{"compound": "cubic PbCsBr3", "system": "sheared by +2.25% between the [001] and [110] axes", "method": "GW (G0W0 from PBE)", "theoretical smallest direct gap [eV]": 2.695}
{"compound": "ZnPbO3", "space_group": "C2/m", "method": "PBE+D3(BJ)", "remark": "doubtful: the gap is so narrow that the bands may be crossed or inverted", "theoretical smallest direct gap [eV]": 0.154}
{"compound": "alpha-Ga2O3", "method": "GLLB-SC", "theoretical smallest direct gap [eV]": 5.106, "experimental value": "smallest direct gap 5.3 eV (α (corundum))"}
{"compound": "orthorhombic ZrPbS3", "space_group": "Pnma", "system": "-3.6% isotropic strain within the (010) plane", "method": "hybrid DFT (HSE06)", "theoretical smallest direct gap [eV]": 2.025}
{"compound": "monoclinic Ge2Sc2S2Te3", "space_group": "Cm", "system": "under 1.5 GPa", "method": "DFT (PBE)", "theoretical smallest direct gap [eV]": 0.551}
{"compound": "hexagonal Ti3Si3N8", "space_group": "P-6", "method": "DFT (PBE)", "theoretical smallest direct gap [eV]": 2.124}
{"compound": "anti-Ruddlesden-Popper Sr4Sb2O", "method": "LAK", "theoretical smallest direct gap [eV]": 1.463}
{"compound": "WSSe", "system": "two-dimensional structure", "method": "hybrid DFT (HSE06)", "theoretical smallest direct gap [eV]": 2.352}
{"compound": "wurtzite AlP", "space_group": "P63mc", "method": "GW (G0W0 from PBE)", "theoretical smallest direct gap [eV]": 3.334, "experimental value": "AlP (F-43m): smallest direct gap 3.6 eV (298 K, at zone centre)"}
{"compound": "hexagonal ordered Sc0.5Al0.5N", "space_group": "P-6m2", "method": "r²SCAN0", "theoretical smallest direct gap [eV]": 3.873}
{"compound": "orthorhombic ordered Sn0.5Ge0.5O2", "space_group": "Cmmm", "system": "sheared by +5.4% between the [001] and [010] axes", "method": "HSE06@PBE", "theoretical smallest direct gap [eV]": 2.748}
{"compound": "1T-HfS2", "space_group": "P-3m1", "method": "GW (G0W0 from PBE)", "theoretical smallest direct gap [eV]": 2.840}